Calculations on the Fe–vacancy complex (Fe_Ga–V_N) in wurtzite gallium mononitride (space group P6₃mc) (charge 0, spin 2, about Cs symmetry, nucleus: Ga with 3 N at 1.94 to 1.96 Å, 3.05 Å from the atom with the most spin, mean of 2 alike) with r²SCAN on HSE06 geometries yield a C_Q(⁶⁹Ga) of 31.2 MHz and an integrated spin magnetization in the atom's Voronoi volume of -0.021 electrons.